Calculated properties

At the binary-encounter-Bethe (BEB) theory on G0W0 levels//ωB97X-D3(BJ) level, gaseous ScCl3(NH3) (name: amminetrichloroscandium) (remark: not checked against measurements) shows an electron-impact ionisation rate coefficient for Maxwellian electrons at kT = 2 eV of 3.8e-16 m³/s, an electron-impact ionisation rate coefficient for Maxwellian electrons at kT = 3 eV of 3.5e-15 m³/s, an electron-impact ionisation rate coefficient for Maxwellian electrons at kT = 5 eV of 2.4e-14 m³/s and an electron-impact ionisation rate coefficient for Maxwellian electrons at kT = 10 eV of 1.3e-13 m³/s.
At the PBEsol on r²SCAN geometries level, W_Zr substitutional defect in amorphous Zr₄₁Si₁₁N₄₈ (averaged over the different sites) (remark: not checked against measurements; a learned potential made the glass; sites were chosen for an easy hop of the host's atom) shows a binding energy with an adjacent zirconium vacancy, positive when binding is favorable of 0.15 eV and a ΔQ relative to Zr self-diffusion (ΔE_m − E_b, vacancy mechanism, E_b > 0 for attraction) of -0.16 eV.
At the r²SCAN with a full core hole level, an O atom (neighbours In at 2.05 Å (which has 6 O), In at 2.05 Å (5 O), In at 2.15 Å (6 O)) in amorphous In₂O₃ (a-In₂O₃) (melt-quench model no. 6, without defects, 1 eV smearing, energy calibration from the experimental ZnO peak position) (remark: not checked against measurements; a learned potential made the glass) shows an absolute height of the 1st of 3 peaks in the oxygen K-edge absorption spectrum of 0.81 Mb, a cross section at the 2nd of 3 maxima in the O K-edge NEXAFS of 0.95 Mb and a σ_peak (O K-edge XAS, peak 3 of 3) of 0.46 Mb.
According to HSE06 hybrid DFT, hydrogen interstitial close to the amorphous HfO₂/amorphous Al₂O₃ interface (d = 5.8 Å from interface 1 into a-HfO₂, bonding: 1 O (q = +1), 3 Hf (q = -1), E_F = VBM of a-HfO₂, reference: molecular H₂) (remark: one site in one model; the H stays a proton, with its electrons on the stack's own atoms; not checked against measurements) has a ΔE_f, charge state 0 of 1.42 eV.
At the r2SCAN meta-GGA level, a Ga atom (bonded to 4 O; 2.40 Å from the defect) at interstitial H (charge +1; as a hydroxyl; nearest metals Ga at 2.3 Å, Ga at 2.4 Å, Zn at 2.5 Å, Zn at 2.9 Å and Ga at 3.1 Å) in amorphous multicomponent oxide with In, Ga and Zn cations in a mole ratio of 1:3:2 (remark: such values missed their lab check; a learned potential made the glass; includes a lasting rearrangement of the glass) shows a ⁷¹Ga quadrupolar coupling constant C_Q of -12.3 MHz and an asymmetry parameter of the nuclear quadrupole interaction of 0.81.
According to r2SCAN meta-GGA, an O atom (bonded to 4 Zn; 3.03 Å from the defect) at an O vacancy holding one H (charge -1; as H on metal; the missing O was bonded to 4 Zn; nearest metals Zn at 1.9 Å, Zn at 2.0 Å, Zn at 2.1 Å, Zn at 2.2 Å and Zn at 3.4 Å) in amorphous ternary oxide containing gallium and zinc in a mole ratio of 1 to 5 (remark: such values missed their lab check; a learned potential made the glass; it may ionize in a larger cell; metals trap two of the electrons, and in HSE06 such forms are almost never as stable as charge +1) has a ¹⁷O QCC (C_Q) of 1.15 MHz and an asymmetry parameter of the nuclear quadrupole interaction of 0.09.
According to DFT (PBEsol), the band of the N-H stretch of weakly hydrogen-bonded NH bonded to two Si (one mode per cell) at the reacting site after the step N-H* + SiHCl3 → N-SiHCl2* + HCl on NH₂/NH-terminated β-Si₃N₄(0001) (6.0 NH₂ nm⁻², 6.0 NH nm⁻²) (1.5 nm² supercell) (remark: not checked against measurements; the product may have lower forms; rough, from few k-points) has an infrared intensity per cell, sum of the two in-plane polarizations of 110 km/mol.
At the PBEsol on rescaled r²SCAN geometries level, a Brᵢ center in pentatitanium trisilicide (Ti₅Si₃) (No. 193) (1 bar Br₂ atmosphere, in the absence of compound formation) (remark: not checked against measurements; beyond the dilute limit, so only a formal value) shows a common logarithm of the equilibrium Br-to-host atom ratio in solid solution at 100 °C of 2.1 and a common logarithm of the equilibrium Br-to-host atom ratio in solid solution at 400 °C of -1.4.
According to r2SCAN meta-GGA, Heᵢ diffusion in IrAl (No. 221) (remark: not checked against measurements; the real crystal is probably full of vacancies, unlike this ideal one) has an activation barrier for 3D migration neglecting zero-point vibrational energy of 0.94 eV and a ZPE-corrected migration barrier for 3D diffusion of 0.88 eV.
According to DLPNO-CCSD(T)/CBS//B3LYP-D4 plus ωB97M-V/SMD solvation, HF-induced Si–H bond breaking in the SiGe model cluster SiH(GeH₃)(OH)–H in water (3 additional explicit H₂O, etchant at 1 mol L⁻¹, associative reaction path) (remark: this method missed its lab check) has a ΔG of the reactant complex vs. separated reactants (25 °C) of 25.1 kJ/mol, a G_rel of the intermediate (adduct, 25 °C, separated reactants as reference) of 70.1 kJ/mol, a Gibbs free energy ΔG at 25 °C of the second transition state, in which the Si–H bond breaks and hydrogen is transferred, referenced to infinitely separated reactants of 76.4 kJ/mol and a free energy of the product complex with respect to the isolated reactants at 25 °C of -73.2 kJ/mol.
According to r²SCAN+rVV10, the reaction Ga(C2H5)3(g) → Ga(C2H5)2* + C2H5* (dissociative adsorption; Ga(C2H5)2 goes to the N atom and C2H5 to the Al atom) at two bonded surface atoms (bare Al and bare N) on clean (11-20) AlN (1.07 nm² surface cell) (remark: not checked against measurements) has a reactant adsorption energy (negative if bound) of -2.78 eV and a ΔE from reactants at infinite separation to product of -2.34 eV.
At the transition-state theory on r²SCAN+rVV10 level, the etch step *OH + *OH → *O + H2O(g) (H2O forming from OH and a neighbouring OH; once the site has reacted with 2 HF) on bare monoclinic WO3(001) (1.08 nm² cell) (remark: not checked against measurements; the initial surface may have a lower form; the products lie above the transition state) shows a log10(k/s⁻¹) for barrier crossing at 25 °C of -0.2, a log10(k/s⁻¹) for barrier crossing at 250 °C of 5.5 and a log10(k/s⁻¹) for barrier crossing at 600 °C of 8.6.
At the ωB97M-V/SMD//B3LYP-D4 level, the fifth transition state in the aqueous cleavage of the Si-N bond of Si(NH2)2(OH)-NHSiH3 (a cluster model of silicon nitride) by HF (2 further explicit waters, etchant at 1 mol/L, associative path; at this point: H transfer) shows a WBI(Si–N_leaving) of 0.50, an intrinsic atomic orbital partial charge on the central silicon atom of 1.81 e and a partial charge on the leaving nitrogen from intrinsic atomic orbital analysis of -1.01 e.
According to r²SCAN+rVV10, the reaction O-H* + (O)2Si(OEt)2* → (O)3Si(OEt)* + EtOH (later ligand exchange; following O-H* + Si(OEt)4 → O-Si(OEt)3* + EtOH and then O-H* + O-Si(OEt)3* → (O)2Si(OEt)2* + EtOH; the grafted Si is bonded to two O of the surface) on hydroxylated α-Al₂O₃(0001), with 15.3 bridging OH per nm² (1.37 nm² surface cell) has a d(Si–O) of the new bond in the product of 1.62 angstrom.
At the DD-PBE0 on HSE06 geometries level, Al_Zr-Ti_Hf in ordered Hf₀.₅Zr₀.₅O₂ (No. 7) (polar orthorhombic phase, Hf and Zr in alternate (001) planes, charge -2, spin 1/2, about C1 symmetry, nucleus: Ti with 6 O at 2.02 to 2.20 Å, part of the defect and with the most spin) (remark: not checked against measurements) shows a C_Q(⁴⁷Ti) of 50.1 MHz.
At the r2SCAN meta-GGA level, vacancy-mediated migration of hafnium in nickel monoaluminide (NiAl) (No. 221) (Hf substituting for Ni together with an Ni vacancy as the initial state, whose lowest-energy solute-vacancy complex places Hf on an Al site) (remark: not checked against measurements; an upper bound; activation energies built on it missed their lab check) shows a migration barrier in all three dimensions of 2.77 eV and a highest saddle-point energy for solute jumps, relative to the most stable solute–vacancy pair of 1.18 eV.